Calculated properties

Formula & Space group & Method & Result \\
\hline
monoclinic MoMn$_7$As$_6$ & C2/m & r2SCAN+rVV10 & magnetic moment per atom 0.0 μB per atom \\
monoclinic GaTi$_2$SbO$_8$ & P2/m & r2SCANh & volume 11 Å3/atom \\